the gas-phase ion-pair formation e⁻ + SiF4(PMe3) → SiF4⁻ + PMe3⁺ + e⁻ by ωB97M-V//ωB97X-D3(BJ) (remark: not checked against measurements) → thermochemical threshold Eth(0 K) 8.35 eV
gas-phase dissociative electron attachment e⁻ + SbH2(SiMe3) → SbH2⁻ + SiMe3 by r²SCAN-D4//ωB97X-D3(BJ) (remark: not checked against measurements) → thermochemical threshold Eth(0 K) 1.17 eV
process SnH3Br(g) + e⁻ → SnH3(g) + Br⁺(g) + 2e⁻ by ωB97M-V//ωB97X-D3(BJ) (remark: not checked against measurements) → thermochemical threshold Eth(0 K) 15.04 eV
gas-phase dissociative ionization e⁻ + AlMe2(NMe2) → AlMe(NMe2)⁺ + CH3 + 2 e⁻ by r²SCAN-D4//ωB97X-D3(BJ) (remark: not checked against measurements) → thermochemical threshold Eth(0 K) 9.67 eV
gas-phase dissociative electron attachment e⁻ + NbMe3 → NbMe2⁻ + CH3 by B2GP-PLYP-D3(BJ)//ωB97X-D3(BJ) (remark: not checked against measurements; a ground state's spin is unsure) → thermochemical threshold Eth(0 K) 2.23 eV
dissociative attachment process e + SnOCl2 → Cl + SnOCl⁻ in the gas phase by PBE0-D3(BJ)//ωB97X-D3(BJ) (remark: not checked against measurements) → thermochemical threshold Eth(0 K) -0.34 eV
gas-phase dissociative electron attachment e⁻ + AlMe(NEtMe) → Al(NEtMe) + CH3⁻ by PBE0-D3(BJ)//ωB97X-D3(BJ) (remark: not checked against measurements) → thermochemical threshold Eth(0 K) 1.81 eV
the gas-phase dissociative ionization e⁻ + Mn(EtCp)2 → Mn(EtCp) + EtCp⁺ + 2 e⁻ by PBE0-D3(BJ)//ωB97X-D3(BJ) (remark: not checked against measurements; a ground state's spin is unsure) → thermochemical threshold Eth(0 K) 10.37 eV
the gas-phase ion-pair formation e⁻ + Si(SH)4 → Si(SH)3⁺ + SH⁻ + e⁻ by r²SCAN-D4//ωB97X-D3(BJ) (remark: not checked against measurements) → thermochemical threshold Eth(0 K) 8.07 eV
the gas-phase ion-pair formation e⁻ + tBu-amd → CH3CNC(CH3)3⁺ + NtBu⁻ + e⁻, parent molecule: the neutral radical of the N,N'-di-tert-butylacetamidinato ligand by PBE0-D3(BJ)//ωB97X-D3(BJ) (remark: not checked against measurements) → thermochemical threshold Eth(0 K) 8.27 eV
gas-phase dissociative electron attachment e⁻ + Se(SiMe3)F → SeF + SiMe3⁻ by B2GP-PLYP-D3(BJ)//ωB97X-D3(BJ) (remark: not checked against measurements) → thermochemical threshold Eth(0 K) 2.56 eV
e + SnF(OH)2 → F + Sn(OH)2+ + 2e (dissociative ionization, gas phase) by r²SCAN-D4//ωB97X-D3(BJ) (remark: not checked against measurements) → thermochemical threshold Eth(0 K) 12.34 eV
dissociative attachment (e + CoO → Co + O⁻, gas phase) by ωB97M-V//ωB97X-D3(BJ) (remark: not checked against measurements; unsure, as CCSD(T) disagrees) → thermochemical threshold Eth(0 K) 2.59 eV
ionizing electron collision that splits a free SrO molecule to give O + Sr⁺ + 2e by B2GP-PLYP-D3(BJ)//ωB97X-D3(BJ) (remark: not checked against measurements) → thermochemical threshold Eth(0 K) 9.88 eV
SH⁺ + Mg(SH) + 2e⁻ fragmentation channel of gas-phase Mg(SH)2 under electron impact by CCSD(T)//ωB97X-D3(BJ) (remark: not checked against measurements) → thermochemical threshold Eth(0 K) 13.93 eV
the gas-phase dissociative ionization e⁻ + Ta(tBu)F4 → TaF4 + tBu⁺ + 2 e⁻ by ωB97M-V//ωB97X-D3(BJ) (remark: not checked against measurements) → thermochemical threshold Eth(0 K) 9.24 eV
gas-phase dissociative electron attachment e⁻ + Al(hfac) → Al⁻ + hfac, hfac: hexafluoroacetylacetonato by PBE0-D3(BJ)//ωB97X-D3(BJ) (remark: not checked against measurements) → thermochemical threshold Eth(0 K) 4.67 eV
gas-phase electron-impact dissociative ionization e + Ir(OAc)2 → Ir(OAc)⁺ + OAc + 2e by PBE0-D3(BJ)//ωB97X-D3(BJ) (remark: not checked against measurements) → thermochemical threshold Eth(0 K) 12.54 eV
CO⁺ + FeCl(CO)2 + 2e⁻ fragmentation channel of gas-phase FeCl(CO)3 under electron impact by B2GP-PLYP-D3(BJ)//ωB97X-D3(BJ) (remark: not checked against measurements; a ground state's spin is unsure; spin-contaminated) → thermochemical threshold Eth(0 K) 15.48 eV
gas-phase dissociative electron attachment e⁻ + GaCp → Ga + Cp⁻ by CCSD(T)//ωB97X-D3(BJ) (remark: not checked against measurements) → thermochemical threshold Eth(0 K) 1.85 eV
gas-phase DEA reaction InClI + e⁻ → InCl + I⁻ by CCSD(T)//ωB97X-D3(BJ) (remark: not checked against measurements) → thermochemical threshold Eth(0 K) -2.21 eV
the gas-phase dissociative ionization e⁻ + HfCp2F2 → HfCpF2⁺ + Cp + 2 e⁻ by ωB97M-V//ωB97X-D3(BJ) (remark: not checked against measurements) → thermochemical threshold Eth(0 K) 10.74 eV
gas-phase dissociative electron attachment e⁻ + SiF2(OSiMe3) → SiF(OSiMe3)⁻ + F by PBE0-D3(BJ)//ωB97X-D3(BJ) (remark: not checked against measurements) → thermochemical threshold Eth(0 K) 4.39 eV
the gas-phase dissociative ionization e⁻ + CuCl(OH) → Cu(OH)⁺ + Cl + 2 e⁻ by r²SCAN-D4//ωB97X-D3(BJ) (remark: not checked against measurements) → thermochemical threshold Eth(0 K) 12.78 eV